[r2SCAN + T-matrix and Boltzmann transport] B3 aluminum arsenide, vacancy on the As sublattice, charge +1, no free-carrier scattering, 1e20 defects/cm³, 300 K, relaxation-time approximation (remark: this method missed its lab check on dopants that give free carriers; the defect's scattering is probably a little low; a lower structure may have been missed; this charge state may not be the stable one; rough, as an atom is too loosely held to be harmonic): phonon frequency (below which 50% of the heat is carried) = 2.4 THz, phonon mean free path (below which 50% of the heat is carried) = 36 nm
[transition-state theory on optB88-vdW//r2SCAN+rVV10] bare TiN(100), reaction MoF6 → MoF6* (between the inhibitors) at a full inhibitor layer of butanal (bound by butanal → C4H7O* + ½ H2; 5.6 per nm²), 1.78 nm² cell, gas at 10 Pa (remark: not checked against measurements; from a constrained structure, not a true saddle; the adsorbed precursor is ionized, so this holds only at about one per cell; the top may be a constrained point on the way into the layer; with estimated vibrations): log10 of the net rate per site in s⁻¹, ignoring competing reactions (250 °C) = 4.1, log10 of the net rate per site in s⁻¹, ignoring competing reactions (400 °C) = 4.0, log10 of the net rate per site in s⁻¹, ignoring competing reactions (550 °C) = 3.4